{"compound": "MoSSe", "space_group": "No. 164", "system": "2D sheet, 5 layers thick", "method": "HSE06@PBE", "theoretical smallest direct gap [eV]": 2.215}
{"compound": "BaFe2PAs", "space_group": "I4mm", "system": "(100) surface, 3.8 Å film", "method": "PBEsol", "remark": "doubtful", "surface energy [J/m2]": 1.49}